| Compound | System | Method | Remark | Result |
|---|---|---|---|---|
| amorphous TiO2 with 4.1 OH/nm² | inhibitor layer of acetic acid (bound by AcOH + OH* → C2H3O2* + H2O), 1.46 nm² cell, 0.7 molecules per nm² | r2SCAN+rVV10 | one patch of a glass that a learned potential made | HOMO level of the slab relative to vacuum -7.42 eV; E_CBM − E_vac of the slab -4.24 eV |
| α-cristobalite SiO2(101) surface with 4.9 single silanol groups/nm² | reaction O-Zr(C5H5)(NMe2)2* + H → O-Zr(C5H5)(NMe2)(NMeCH2)* + H2 (hydrogen abstraction by a radical; following O-H* + ZrCp(NMe2)3 → O-Zr(C5H5)(NMe2)2* + HNMe2; the grafted Zr is bonded to one O of the surface), 1.63 nm² cell | r2SCAN+rVV10 | - | post-reaction HOMO level of the slab relative to E_vac (any gaseous by-product removed) -3.57 eV; slab LUMO energy relative to vacuum after the reaction step (any gaseous product removed) -2.02 eV; change in outward dipole moment per cell from the pre-reaction to the post-reaction surface (any gaseous product removed) -0.06 e Å |
| Si(111), with one CH3 on each top Si atom | etch step (*Si)3Si(CH3) + H2O(g) + H2O(g) → (*Si)2Si(CH3)(OH) + *SiH + H2O(g) (H2O breaking the Si-Si back bond, with a second H2O as the proton's relay), 1.15 nm² cell | r2SCAN+rVV10 | its k-points omit Γ, so the gap may be too wide | highest occupied level of the slab relative to the vacuum level before reaction -4.10 eV; lowest unoccupied level of the slab relative to the vacuum level before reaction -2.71 eV; E_HOMO of the reacted slab (E_vac = 0, any gas product removed) -4.33 eV; lowest unoccupied energy level of the slab relative to vacuum after the reaction step and removal of any gaseous product -2.88 eV |
| amorphous Si3N4 with NH2 and NH surface densities of 4.3 and 4.3 nm⁻² | etch step (*N)3SiF + HF(g) + NH3(g) → (*N)2SiF2 + *NH + NH3(g) (HF breaking the Si-N back bond, with NH3 as the proton's relay), at the Si that starts bonded to F at 1.61, N at 1.74, N at 1.74 and N at 1.75 Å, whose 1.74 Å bond breaks, 1.16 nm² cell | r2SCAN+rVV10 | its edge-sharing tetrahedra may be unusually reactive; one patch of a glass that a learned potential made; one site of one small amorphous model; the surface is metastable, as it has a lower form | E_HOMO of the reacted slab (E_vac = 0, any gas product removed) -4.91 eV; lowest unoccupied energy level of the slab relative to vacuum after the reaction step and removal of any gaseous product -0.88 eV; change in outward dipole moment per cell after the reaction step and removal of any gaseous product, relative to the surface before the step -0.14 e Å |
| pristine bixbyite In2O3(111) | etch step CHF3(g) → CHF2 (on 1 O) + F (on 2 In) (CHF3 breaking its C-F bond), 1.78 nm² cell | r2SCAN+rVV10 | - | highest occupied level of the slab relative to the vacuum level before reaction -6.52 eV; lowest unoccupied level of the slab relative to the vacuum level before reaction -5.13 eV; Δμ_z per cell (TS − initial surface, z pointing out of the surface) 0.54 e Å |
| fluorinated monoclinic HfO2(001) surface bearing 7.6 bridging F/nm², after 3.8 O/nm² were each substituted by 2 F | 1.05 nm² cell | HSE06//r2SCAN+rVV10 | the starting surface has a lower form | slab VBM vs. vacuum -10.24 eV; E_LUMO − E_vac of the slab -4.36 eV |
| fluorinated α-Al2O3(0001) [15.3 bridging F nm⁻², 2.9 O nm⁻² → 2 F each] | 1.37 nm² cell | HSE06//r2SCAN+rVV10 | a rebuilt layer, which a real surface needn't reach | slab VBM vs. vacuum -10.68 eV; E_LUMO − E_vac of the slab -2.59 eV |
| H-terminated Ge(110) (one H per surface Ge atom) | etch step (*Ge)(*GeH)2GeF + HCl(g) → (*Ge)(*GeH)GeClF + *GeH2 (HCl breaking the Ge-Ge chain bond), 1.36 nm² cell | r2SCAN+rVV10 | its k-points omit Γ, so the gap may be too wide | highest occupied level of the slab relative to the vacuum level before reaction -5.18 eV; lowest unoccupied level of the slab relative to the vacuum level before reaction -3.05 eV |